Within ωB97M-V/SMD//B3LYP-D4, Ge(SiH3)(OH)2–SiH3 + H2O (aqueous Ge–Si cleavage, SiGe cluster model) (3 further explicit waters, in pure water, associative path) (remark: this method missed its lab check) is found to have a ΔE_elec of the reactant complex vs. separated reactants of -41.1 kJ/mol, an electronic energy of TS1 (Ge–O bond formation and 2 H transfers) relative to the separated reactants of 52.6 kJ/mol, a first-intermediate (adduct) electronic energy relative to the free reactants of 46.3 kJ/mol, a ΔE_elec of the Ge–Si bond-breaking transition state TS2 vs. separated reactants of 109.7 kJ/mol, an electronic energy change from the isolated reactants to the second intermediate (bond cleaved, center bearing a new group) of 105.5 kJ/mol and an electronic energy of TS3 (2 H transfers) relative to the separated reactants of 116.9 kJ/mol. Within ωB97M-V/SMD//B3LYP-D4, F⁻ attack on a ZrF3-OZr(OH)3 cluster representing ZrO2 with Zr–O bond rupture in aqueous medium (3 further explicit waters, etchant at 1 mol/L, a path on which the metal first binds the new group) (remark: this method missed its lab check; includes the metal's uptake of water; the metal may hold too few waters; forms with a further bridge, which can be much lower, were left out) is found to have a ΔE_elec of the reactant complex vs. separated reactants of -175.7 kJ/mol, an electronic energy ΔE of the first TS (formation of the zirconium-fluorine bond) with the isolated reactants as zero of -144.2 kJ/mol, an electronic energy of the pre-cleavage intermediate bearing a new non-water ligand on the metal, referenced to the free reactants of -223.5 kJ/mol, a ΔE_elec of the Zr–O bond-breaking transition state TS2 vs. separated reactants of -159.9 kJ/mol and a ΔEel(separated reactants → product complex) of -180.8 kJ/mol. the aqueous oxidation of the Si-Si bond of SiH(GeH3)2-SiH3 (a cluster model of SiGe) by peracetic acid (3 further explicit waters, etchant at 1 mol/L, one-step oxidation) was studied in ωB97M-V/SMD//B3LYP-D4 (remark: this method missed its lab check), where its ΔE_elec of the reactant complex vs. separated reactants equals -32.0 kJ/mol, its electronic energy of the transition state relative to the separated reactants (2 Si-O bonds form, Si-Si breaks, O-O breaks and 2 H transfers) equals 57.8 kJ/mol and its ΔEel(separated reactants → product complex) equals -524.7 kJ/mol. Within ωB97M-V/SMD//B3LYP-D4, Si-O bond breaking by acid hydrolysis (H3O⁺, aqueous) in the SiF3-OSiH3 cluster model of SiO2 (3 further explicit waters, etchant at 1 mol/L, associative path) (remark: this method missed its lab check; probably too high, as the hydronium must stay beside the bond) is found to have a ΔE_elec of the reactant complex vs. separated reactants of -22.3 kJ/mol, a relative electronic energy of TS1 (Si–O formation and H transfer, separated reactants set to zero) of -12.9 kJ/mol, a first-intermediate (adduct) electronic energy relative to the free reactants of -25.3 kJ/mol, a relative electronic energy of TS2 (H transfer, separated reactants as zero) of -4.8 kJ/mol, an electronic energy of the adduct intermediate IM2 with respect to the separated reactants of -20.8 kJ/mol and an electronic energy of TS3 (H transfer) relative to the separated reactants of -9.5 kJ/mol. Within ωB97M-V/SMD//B3LYP-D4, the aqueous-phase peroxyacetic acid oxidation of the Si-H bond in a Si(GeH3)2(OH)-H cluster representing SiGe (3 further explicit waters, etchant at 1 mol/L, multistep oxidation) (remark: this method missed its lab check) is found to have a ΔE_elec of the reactant complex vs. separated reactants of -39.7 kJ/mol, an electronic energy of TS1 (Si–O bond formation and 2 H transfers) relative to the separated reactants of 12.2 kJ/mol, a first-intermediate (adduct) electronic energy relative to the free reactants of 8.3 kJ/mol, an Eel(TS2, 2 H transfers) − Eel(separated reactants) of 11.0 kJ/mol, an electronic energy of the adduct intermediate IM2 with respect to the separated reactants of -24.1 kJ/mol and an electronic energy of the third transition state relative to the separated reactants (H-O forms, Si-H breaks, O-O breaks and 3 H transfers) of 48.0 kJ/mol. HBr-mediated In–N bond scission in the InN model cluster In(OH)2(H2O)-NH2 in water (3 further explicit waters, etchant at 1 mol/L, its parts already together, a path on which the metal first binds the new group) was studied in ωB97M-V/SMD//B3LYP-D4 (remark: this method missed its lab check; includes the metal's uptake of water; the metal may hold too few waters), where its ΔE_elec of the reactant complex vs. separated reactants equals -122.4 kJ/mol, its electronic energy ΔE of the first TS (formation of the indium-bromine bond) with the isolated reactants as zero equals -119.1 kJ/mol, its electronic energy of the pre-cleavage intermediate bearing a new non-water ligand on the metal, referenced to the free reactants equals -139.5 kJ/mol, its ΔE_elec of the In–N bond-breaking transition state TS2 vs. separated reactants equals -96.5 kJ/mol and its ΔEel(separated reactants → product complex) equals -120.2 kJ/mol. Within ωB97M-V/SMD//B3LYP-D4, H2O2-mediated oxidation of the Si–Si bond of Si(GeH3)2(OH)-SiH3 (a molecular model of SiGe) in water (3 further explicit waters, etchant at 1 mol/L, multistep oxidation) (remark: this method missed its lab check) is found to have a ΔE_elec of the reactant complex vs. separated reactants of -36.9 kJ/mol, a relative electronic energy of TS1 (Si–O formation and H transfer, separated reactants set to zero) of 22.6 kJ/mol, an electronic energy ΔE of the addition intermediate referenced to the free reactants of 17.2 kJ/mol, an electronic energy of the second transition state relative to the separated reactants (Si-O forms, Si-Si breaks, O-O breaks and H transfer) of 53.6 kJ/mol and a ΔEel(separated reactants → product complex) of -562.5 kJ/mol. the aqueous cleavage of the Si-F bond of Si(OSiH3)3-F (a cluster model of fluorinated SiO2) by water (helped by F⁻) (3 further explicit waters, etchant at 1 mol/L, associative path) was studied in ωB97M-V/SMD//B3LYP-D4 (remark: this method missed its lab check), where its ΔE_elec of the reactant complex vs. separated reactants equals -52.0 kJ/mol, its electronic energy ΔE of the first TS (formation of the silicon-oxygen bond) with the isolated reactants as zero equals -28.7 kJ/mol, its first-intermediate (adduct) electronic energy relative to the free reactants equals -42.9 kJ/mol, its Eel(TS2, 2 H transfers) − Eel(separated reactants) equals -22.8 kJ/mol, its electronic energy of the adduct intermediate IM2 with respect to the separated reactants equals -44.0 kJ/mol and its electronic energy of the third transition state (Si–F bond breaking) with respect to the separated reactants equals -24.6 kJ/mol. the aqueous cleavage of the Si-O bond of Si(OPO(OH)2)(OSiH3)2-OSiH3 (a cluster model of SiO2) by HF with H3O⁺ (3 further explicit waters, etchant at 1 mol/L, its parts already together, associative path) was studied in ωB97M-V/SMD//B3LYP-D4 (remark: this method missed its lab check), where its ΔE_elec of the reactant complex vs. separated reactants equals -58.4 kJ/mol, its relative electronic energy of TS1 (Si–F formation and H transfer, separated reactants set to zero) equals -33.1 kJ/mol, its first-intermediate (adduct) electronic energy relative to the free reactants equals -59.9 kJ/mol, its relative electronic energy of TS2 (H transfer, separated reactants as zero) equals -48.7 kJ/mol, its electronic energy of the adduct intermediate IM2 with respect to the separated reactants equals -56.0 kJ/mol and its electronic energy of the third transition state (Si–O bond breaking) with respect to the separated reactants equals -52.8 kJ/mol. the aqueous cleavage of the Si-O bond of Si(CH3)(OH)2-OSiH3 (a cluster model of a low-k organosilicate) by HCl (3 further explicit waters, etchant at 1 mol/L, its parts already together, associative path) was studied in ωB97M-V/SMD//B3LYP-D4 (remark: this method missed its lab check), where its ΔE_elec of the reactant complex vs. separated reactants equals -48.8 kJ/mol, its electronic energy of TS1 (Si–Cl bond formation and 2 H transfers) relative to the separated reactants equals 31.1 kJ/mol, its electronic energy ΔE of the addition intermediate referenced to the free reactants equals 26.0 kJ/mol, its ΔE_elec of the Si–O bond-breaking transition state TS2 vs. separated reactants equals 28.2 kJ/mol and its ΔEel(separated reactants → product complex) equals -1.5 kJ/mol. HF2⁻ attack on a Hf(OH)3-OHf(OH)3 cluster representing HfO2 with Hf–O bond rupture in aqueous medium (2 further explicit waters, etchant at 1 mol/L, a path on which the metal first binds the new group) was studied in ωB97M-V/SMD//B3LYP-D4 (remark: this method missed its lab check; includes the metal's uptake of water; the metal may hold too few waters; forms with a further bridge, which can be much lower, were left out), where its ΔE_elec of the reactant complex vs. separated reactants equals -124.2 kJ/mol, its electronic energy ΔE of the first TS (formation of the hafnium-fluorine bond) with the isolated reactants as zero equals -102.4 kJ/mol, its first-intermediate electronic energy (after the metal binds a new group other than water, before bond cleavage) referenced to the reactants at infinite separation equals -194.3 kJ/mol, its relative electronic energy of TS2 (H transfer, separated reactants as zero) equals -160.4 kJ/mol, its ΔE_elec (separated reactants → Int2, bond intact, new metal-bound group other than H2O) equals -193.8 kJ/mol and its electronic energy change from the separated reactants to the third transition state, in which a new Hf–F bond is formed equals -170.2 kJ/mol. the aqueous cleavage of the Si-N bond of Si(NH2)3-NHCH3 (a cluster model of SiCN) by HF (3 further explicit waters, etchant at 1 mol/L, associative path) was studied in ωB97M-V/SMD//B3LYP-D4 (remark: this method missed its lab check), where its ΔE_elec of the reactant complex vs. separated reactants equals -73.3 kJ/mol, its electronic energy ΔE of the first TS (formation of the silicon-fluorine bond) with the isolated reactants as zero equals -64.2 kJ/mol, its electronic energy ΔE of the addition intermediate referenced to the free reactants equals -127.1 kJ/mol, its ΔE_elec of the Si–N bond-breaking transition state TS2 vs. separated reactants equals -96.2 kJ/mol and its ΔEel(separated reactants → product complex) equals -170.7 kJ/mol. Within ωB97M-V/SMD//B3LYP-D4, Si–N bond rupture upon NH3 attack on the silicon nitride model compound Si(NHSiH3)2(OH)-NHSiH3 in aqueous media (3 further explicit waters, etchant at 1 mol/L, associative path) (remark: this method missed its lab check) is found to have a ΔE_elec of the reactant complex vs. separated reactants of -38.8 kJ/mol, an electronic energy ΔE of the first TS (formation of the silicon-nitrogen bond) with the isolated reactants as zero of 21.0 kJ/mol, an electronic energy ΔE of the addition intermediate referenced to the free reactants of 10.7 kJ/mol, a ΔE_elec of the Si–N bond-breaking transition state TS2 vs. separated reactants of 12.4 kJ/mol and a ΔEel(separated reactants → product complex) of -52.1 kJ/mol. the aqueous cleavage of the Si-F bond of Si(OSiH3)2(OH)-F (a cluster model of fluorinated SiO2) by acid hydrolysis with H3O⁺ (3 further explicit waters, etchant at 1 mol/L, associative path) was studied in ωB97M-V/SMD//B3LYP-D4 (remark: this method missed its lab check; probably too high, as the hydronium must stay beside the bond), where its ΔE_elec of the reactant complex vs. separated reactants equals -33.4 kJ/mol, its electronic energy ΔE of the first TS (formation of the silicon-oxygen bond) with the isolated reactants as zero equals -5.7 kJ/mol, its electronic energy ΔE of the addition intermediate referenced to the free reactants equals -17.1 kJ/mol, its ΔE(TS2, Si–F cleavage + H transfer) vs. separated reactants equals 37.6 kJ/mol and its ΔEel(separated reactants → product complex) equals -3.5 kJ/mol. Within ωB97M-V/SMD//B3LYP-D4, Nb-N scission by HCl at an oxidized Nb nitride surface (aqueous, cluster model NbO(OH)2-NHNbO(OH)2) (3 further explicit waters, etchant at 1 mol/L, its parts already together, a path on which the metal first binds the new group) (remark: this method missed its lab check; includes the metal's uptake of water; the metal may hold too few waters; forms with a further bridge, which can be much lower, were left out) is found to have a ΔE_elec of the reactant complex vs. separated reactants of -169.6 kJ/mol, an electronic energy ΔE of the first TS (formation of the niobium-chlorine bond) with the isolated reactants as zero of -131.3 kJ/mol, an electronic energy of the pre-cleavage intermediate bearing a new non-water ligand on the metal, referenced to the free reactants of -173.4 kJ/mol and a ΔEel(separated reactants → product complex) of -198.8 kJ/mol. Within ωB97M-V/SMD//B3LYP-D4, the aqueous cleavage of the Si-Si bond of SiF-Si at a corner of a ten-atom cage cut from silicon and capped with H, as on a (111) face (a cluster model of silicon) by water (3 further explicit waters, in pure water, associative path) (remark: this method missed its lab check) is found to have a ΔE_elec of the reactant complex vs. separated reactants of -20.9 kJ/mol, an electronic energy ΔE of the first TS (formation of the silicon-oxygen bond) with the isolated reactants as zero of 32.5 kJ/mol, an electronic energy ΔE of the addition intermediate referenced to the free reactants of 21.1 kJ/mol, an electronic energy of the second transition state relative to the separated reactants (Si-Si breaks and 2 H transfers) of 60.8 kJ/mol and a ΔEel(separated reactants → product complex) of -99.2 kJ/mol.